Computed values

| formula | symmetry | case | theory | remark | result |
|---|---|---|---|---|---|
| AlMe2(OiPr) adsorbed on TiN(111), with a full layer of NH in the places of the next N | - | adsorbed without dissociation, 1.08/nm² | r²SCAN+rVV10 | an idealized termination | shortest Al_ads–N_surf bond distance 1.98 Å; length of the shortest N-H···O H-bond, measured from the surface H atom to the acceptor 1.70 Å; largest adsorption-induced change in Al-O bond length 0.074 Å; largest adsorption-induced change in Al-C bond length 0.048 Å |
| an isolated pair of neutral Xe and Cs atoms | - | lowest electronic state found, relative to the separate atoms | scalar-relativistic MP2 | not checked against measurements | energy relative to the separated atoms at R = 4 Å 0.046 eV |
| initially unpassivated, dimerized germanium (100) in the buckled p(2×2) structure, after taking up 4.7 HF per nm² by adsorption | - | A = 1.28 nm² per surface cell | HSE06//r²SCAN+rVV10 | a rebuilt layer, which a real surface needn't reach; r2SCAN+rVV10 missed its lab check on level shifts | E_HOMO of the slab (vs. vacuum level) -5.76 eV; LUMO level of the slab relative to vacuum -3.90 eV |
| wurtzite ZnO with 25% Li and 25% In on the cation sublattice | - | fully relaxed, single Zn24Li12In12O48 SQS | PBEsol | not checked against measurements; the gap is narrow, which makes responses unsure | longitudinal acoustic velocity along c (open circuit) 4.85 km s⁻¹ |
| RuSi | Pm-3m, no. 221 | sulfur trapped by the silicon vacancy, S coordinated by 8 Ru and 5 Si | PBEsol on rescaled r²SCAN geometries | not checked against measurements; the small cell strains the interstitial, raising its energy | vacancy trapping energy of interstitial sulfur neglecting zero-point energy (positive when trapping is favorable) 4.91 eV; trapping energy of interstitial sulfur at the vacancy (positive if trapping is favourable, including r2SCAN zero-point energy) 4.95 eV |
| cyclo[CCH(O)CHCHCH] adsorbed on Ru(10-15) | - | - | RPBE//rev-vdW-DF2 | the same calculation in rev-vdW-DF2 missed its lab check | E_form (ref. H2O(g), CH4(g), H2(g)) 7.01 eV |
| O-site Cl dopant in low-density a-InGaZnO4 (5.24 g/cc) | - | 4-fold O site, pre-defect distances 2.02/2.04 Å to Zn and 2.22/2.23 Å to In | DD-PBE0 | a learned potential made the glass; not checked against measurements; one site in one model | (+/−) charge transition level below the CBM -0.15 eV |
| bcc Mo(110) / 4 atomic planes of fcc Rh(111) / bcc Mo(110) junction | - | bottom layer first, near-coincidence cell with 5, 6 and 5 surface unit cells, strain no more than 2.8%, twist angles between neighbouring crystals' close-packed directions θ_1 = 19°, θ_2 = 19° | PBEsol + Landauer transport | the same calculation in r2SCAN missed its lab check on sharp joins of pure metals; an idealized interface | ASR (area-specific resistance) 1.64 fΩ m²; average electron reflection coefficient 65.6 %; Landauer G/A 0.3999 ×10¹⁵ S/m² |
| a-In-Ga-O (cation ratio In:Ga = 1:5) | - | Ga atom (bonded to 4 O; 3.35 Å from the defect) at interstitial H (charge -1; as H on metal; nearest metals Ga at 1.5 Å, Ga at 2.8 Å, Ga at 3.1 Å, Ga at 3.3 Å and In at 3.4 Å) | r2SCAN | not checked against measurements; a learned potential made the glass; usually not the lowest form at this charge; without the cell's charged background, about 0.2 eV higher per unit of positive charge; with the core hole its sign may differ | initial-state Ga 1s core-level binding energy shift relative to the Ga average in the defect-free film 0.00 eV; initial-state ΔBE(Ga 1s) vs. the same atom without the defect -0.01 eV |
| hydroxylated α-Al2O3(0001), with 15.3 bridging OH per nm², after adsorbing 2.9 HF per nm² | - | 1.37 nm² cell | r²SCAN+rVV10 | a rebuilt layer, which a real surface needn't reach | mean Bader charge of lifted surface O bonded to 1 H from the added atoms, before modification -1.45 e; Bader charge after modification (mean), lifted surface O bonded to 1 added H -1.22 e |
| reaction 15 Ni2Si(s) + Ni(iPr-amd)2(g) → Ni31Si12(s) + Si3N4(s) + 15/2 C(s) + 17/2 CH4(g) | - | iPr-amd: N,N'-diisopropylacetamidinate | rev-vdW-DF2 | this method missed its lab check, putting depositions too far uphill | ZPE-uncorrected reaction energy (electronic energies only) -9.05 eV; free energy of reaction, ΔG_r, at 200 °C and a partial pressure of 1 bar for each gas -14.15 eV; free energy of reaction, ΔG_r, at 300 °C and a partial pressure of 1 bar for each gas -15.05 eV; free energy of reaction, ΔG_r, at 400 °C and a partial pressure of 1 bar for each gas -15.93 eV |
| transformation of HF plus Si(NH2)4 into NH3 plus SiF(NH2)3 under aqueous conditions | - | 1 M undissociated species in pure water, implicit solvent only | ωB97M-V/SMD//B3LYP-D4 | checked against only a few measurements; the continuum hydrates HF too weakly | free energy of reaction ΔG_r (T = 25 °C) -97.4 kJ/mol; ΔE_rxn (electronic) -91.0 kJ/mol |
| reaction Ta((CH3)3CNH)N* → TaN* + (CH3)3CNH* on N-terminated ε-TaN(10-11) | - | - | harmonic transition-state theory on rev-vdW-DF2 | this method missed its lab check on barriers; an earlier saddle may be higher | lg(k_fwd/s⁻¹) at 200 °C 3.9; lg(k_fwd/s⁻¹) at 300 °C 5.6; lg(k_fwd/s⁻¹) at 400 °C 6.8; log10 of the backward rate constant in site⁻¹ s⁻¹ at 300 °C and unit coverages 5.4 |
| isolated neutral Te–Xe atom pair | - | head-on impact, CM-frame energies, lowest electronic state obtained | scalar-relativistic LDA | not checked against measurements | distance of closest approach r_0 at E = 1 eV 2.382 Å; distance of closest approach r_0 at E = 3 eV 2.185 Å; distance of closest approach r_0 at E = 10 eV 1.921 Å; distance of closest approach r_0 at E = 30 eV 1.643 Å; distance of closest approach r_0 at E = 100 eV 1.311 Å; distance of closest approach r_0 at E = 300 eV 1.022 Å |
| ordered Ge0.25Si0.75 | P-4m2, no. 115 | Ru_Ge, atomically ordered alloy | HSE06 | a further charge may be stable; this method missed its lab check | only stable charge state 0.00 e |
| one F atom replacing one O atom in amorphous In-Zn oxide (In:Zn atomic ratio 1:1) | - | on a fourfold-coordinated O site with In neighbors at 2.10, 2.14, 2.17 and 2.18 Å in the defect-free host | HSE06 (relaxed in HSE06) | a learned potential made the glass; not checked against measurements; one site in one model | ΔE_rxn of O vacancy filling (½F2 reference, charge 0 → +1, E_F = E_C, negative when favored) -4.28 eV; ΔE_rxn of O vacancy filling (½F2 reference, charge +2 → +1, E_F = E_C, negative when favored) -3.75 eV |
| CH2NC(CH3)NC on the mixed cobalt/silicon-terminated CoSi (100) surface | - | - | RPBE//rev-vdW-DF2 | the same calculation in rev-vdW-DF2 missed its lab check | E_form (ref. CH4(g), NH3(g), H2(g)) 6.67 eV |
| the reaction CH2CHC* → CHCHC* + H* on Si-terminated PtSi(011) (axes b < a < c) | - | - | RPBE//rev-vdW-DF2 | not checked against measurements | ΔE_rxn (species adsorbed separately) 0.59 eV |
| a free-standing (100) film of 6 cation layers cut from cubic (Fm-3m) ZrO2 | - | bare, held to its symmetry | one-shot HSE06 on r²SCAN+rVV10 orbitals and geometries | not checked against measurements; keeps its phase only while its symmetry is held | surface energy (mean of both faces) 2.28 J/m2; E − E(bulk monoclinic P21/c) 785.3 meV per cation |
| gaseous CoCl2(NMe3)⁻ | - | triplet, anion of: dichloro(trimethylamine)cobalt | ωB97X-D3(BJ) | - | net Hirshfeld charge on the Co atom -0.06 e; Hirshfeld partial charge on each chlorine atom -0.46 e; Hirshfeld charge on the trimethylamine ligand -0.02 e; Hirshfeld spin population ρ_spin(Co) 1.92; Hirshfeld atomic spin population of each Cl 0.03; Hirshfeld spin population on the trimethylamine ligand 0.02 |
| gaseous P(OEt)3⁺ | - | doublet, cation of: triethoxyphosphine | ωB97X-D3(BJ) | - | ZPVE 5.886 eV |
| a single W adatom on W(110) | - | unreacted with the surface | PBEsol | the same calculation in r2SCAN+rVV10 missed its lab check | energy required to remove the adatom from the surface to vacuum as a free atom 7.63 eV |
| amorphous multicomponent oxide with In, Ga and Zn cations in a mole ratio of 1:4:1 | - | O atom (bonded to 3 Ga and 1 Zn; 3.48 Å from the defect) at an O vacancy holding one H (charge -1; as H on metal; the missing O was bonded to 1 In and 2 Ga; nearest metals Ga at 1.5 Å, In at 1.6 Å, Ga at 2.3 Å, Ga at 3.3 Å and Zn at 3.6 Å) | r2SCAN | such values missed their lab check; a learned potential made the glass; metals trap two of the electrons, and in HSE06 such forms are almost never as stable as charge +1 | ¹⁷O quadrupole coupling constant (C_Q) 3.70 MHz; electric-field-gradient (EFG) asymmetry η 0.20 |
| surface reaction CH3CH(CH3)CH3_ads → CH3C(CH3)CH3_ads + H_ads on HfN(100), Hf/N termination | - | - | rev-vdW-DF2 | the program warned about an electronic state | C-H bond length in the transition state (breaking bond) 1.62 Å; magnitude of the imaginary frequency at the transition state in the rigid-slab approximation 1031 cm^-1; net QTAIM charge on the adsorbate in the transition state -0.61 e; zero-point energy contribution to the forward activation barrier -0.19 eV |